Calculated properties

Q: What does DFT-HSE06 give for cubic cupric oxide (space group F$\bar{4}$3m, no. 216) (-1.2% uniaxial strain along [110])?
A: The lowest zone-center optical phonon frequency (negative if imaginary) is 222.4 cm-1.

Q: What does PET-OMAD-S (machine-learned potential) give for cubic strontium hafnium aluminum oxide (Sr$_{2}$HfAlO$_{6}$) (space group Fm$\bar{3}$m, no. 225)?
A: The lowest zone-center optical phonon frequency (negative if imaginary) is -45.67 cm-1.

Task: estimate the DFT-PBEsol result for tetragonal RuRh$_{2}$Ag intermetallic (space group P4/mmm, no. 123).
Answer: lowest zone-center optical phonon frequency (negative if imaginary) 106.1 cm-1, phonon-limited basal-plane resistivity at 300 K 8.921 micro-ohm cm, phonon-limited electrical resistivity ρ$_{c}$ at 300 K 12.46 micro-ohm cm, electron-phonon mass enhancement parameter λ 0.461 and conduction-electron mean free path at 300 K 8.350 nm

Q: What does DFT-HSE06 give for rhombohedral molybdenum tungsten boride (Mo$_{2}$WB$_{6}$) (space group R$\bar{3}$m, no. 166)?
A: The lowest zone-center optical phonon frequency (negative if imaginary) is 120.3 cm-1.

Task: estimate the DFT-r2SCAN result for hexagonal Ca$_{3}$BPO$_{3}$ (space group P6$_{3}$/mmc, no. 194).
Answer: lowest zone-center optical phonon frequency (negative if imaginary) 83.24 cm-1, κ$_{l}$,avg (300 K) 3.438 W m⁻¹ K⁻¹, κ$_{L}$ (⊥ c, 300 K) 3.301 W m⁻¹ K⁻¹, phonon thermal conductivity along the c-axis at 300 K 3.711 W m⁻¹ K⁻¹ and isotopically pure lattice thermal conductivity κ$_{pure}$ at 300 K, averaged over x, y and z 3.486 W m⁻¹ K⁻¹

Task: estimate the DFT-HSE06 result for VRh3 (space group Pm-3m) (+1.5% uniaxial strain along [111], other dimensions held).
Answer: lowest zone-center optical phonon frequency (negative if imaginary) 89.43 cm-1

Task: estimate the r²SCAN+D4 result for rhombohedral BaMg$_{2}$P$_{2}$O$_{8}$ (space group R$\bar{3}$, no. 148).
Answer: lowest zone-center optical phonon frequency (negative if imaginary) 95.22 cm-1, one-third of the trace of the high-frequency dielectric tensor 2.756, polarization-averaged long-wavelength refractive index 1.660 and birefringence Δn (n$_{e}$ − n$_{o}$) -0.003

Q: What does DFT-r2SCAN give for Cd2SnS2Te (space group P3m1) (on the lattice of Cd2ZnS2Te)?
A: The lowest zone-center optical phonon frequency (negative if imaginary) is -45.08 cm-1.

Task: estimate the DFT (LDA) result for Ba2ScSnO6 (space group Fm-3m).
Answer: lowest zone-center optical phonon frequency (negative if imaginary) 89.90 cm-1

Task: estimate the DFT-r2SCAN result for trigonal V$_{5}$Mo intermetallic (space group P$\bar{3}$m1, no. 164).
Answer: lowest zone-center optical phonon frequency (negative if imaginary) 183.7 cm-1

Task: estimate the SevenNet-l3i5+D3(BJ) (machine-learned potential) result for rhombohedral PtN$_{2}$O$_{2}$ (space group R$\bar{3}$m, no. 166) (at 2 GPa).
Answer: lowest zone-center optical phonon frequency (negative if imaginary) -122.1 cm-1

Task: estimate the DFT-PBEsol result for tetragonal hafnium diantimonide (space group P4/nmm, no. 129).
Answer: lowest zone-center optical phonon frequency (negative if imaginary) 56.79 cm-1

Task: estimate the DFT-r2SCAN result for Mg2Zn3Te5 (space group I-4m2) (+0.75% uniaxial strain along [110]).
Answer: lowest zone-center optical phonon frequency (negative if imaginary) 35.04 cm-1, one-third of the trace of the high-frequency dielectric tensor 6.546 and polarization-averaged long-wavelength refractive index 2.559

Task: estimate the PET-OMat-S+D3(BJ) (machine-learned potential) result for orthorhombic LiO$_{2}$Cl (space group Cmcm, no. 63) (at 3 GPa).
Answer: lowest zone-center optical phonon frequency (negative if imaginary) 61.93 cm-1

Task: estimate the HSE06+D3 result for hexagonal TeAsBr (space group P6$_{3}$mc, no. 186).
Answer: lowest zone-center optical phonon frequency (negative if imaginary) 19.63 cm-1

Q: What does DFT-r2SCAN give for trigonal Ir$_{2}$Ni intermetallic (space group P$\bar{3}$m1, no. 164) (-1% uniaxial strain along [11-20])?
A: The lowest zone-center optical phonon frequency (negative if imaginary) is 95.07 cm-1.

Task: estimate the MACE-MPA-0 (machine-learned potential) result for TiAu4 (space group I4/m) (+0.75% uniaxial strain along [100]).
Answer: lowest zone-center optical phonon frequency (negative if imaginary) 57.42 cm-1

Q: What does DFT-r2SCAN give for tetragonal InHCl (space group I4/mmm, no. 139) (at 4 GPa)?
A: The lowest zone-center optical phonon frequency (negative if imaginary) is 35.90 cm-1.

Q: What does DFT-PBEsol give for HfSnTe4 (space group I-4, No. 82)?
A: The lowest zone-center optical phonon frequency (negative if imaginary) is 26.37 cm-1.

Q: What does DFT-PBEsol give for orthorhombic Sr$_{2}$TaNO$_{3}$ (space group Cmcm, no. 63) (-1.2% biaxial strain in the (010) plane)?
A: The lowest zone-center optical phonon frequency (negative if imaginary) is -75.77 cm-1.

Task: estimate the DFT-PBEsol result for LaCoZnGa2 (space group I-4m2).
Answer: lowest zone-center optical phonon frequency (negative if imaginary) 61.59 cm-1

Q: What does DFT-PBEsol give for tetragonal silver lanthanum molybdate (space group I$\bar{4}$, no. 82)?
A: The lowest zone-center optical phonon frequency (negative if imaginary) is 72.07 cm-1, the one-third of the trace of the high-frequency dielectric tensor is 5.049, the polarization-averaged long-wavelength refractive index is 2.247 and the birefringence Δn (n$_{e}$ − n$_{o}$) is -0.039.

Measurements on unstrained B (beta-rhombohedral, R-3m) find an electronic permittivity of 8.4 (polycrystal, short-wavelength side of the 21 um absorption band). Measurements on unstrained B (β-B, R-3m) find a refractive index of 3.2 (at 1000 nm).
Q: What does DFT-PBEsol give for α-rhombohedral boron (+2.25% uniaxial strain along [11-20], other dimensions held)?
A: The lowest zone-center optical phonon frequency (negative if imaginary) is 485.0 cm-1, the one-third of the trace of the high-frequency dielectric tensor is 9.490 and the polarization-averaged long-wavelength refractive index is 3.081.

Q: What does MACE-MPA-0+D3(BJ) (machine-learned potential) give for rhombohedral yttrium thallium selenide (YTlSe$_{3}$) (space group R3m, no. 160)?
A: The lowest zone-center optical phonon frequency (negative if imaginary) is 25.42 cm-1.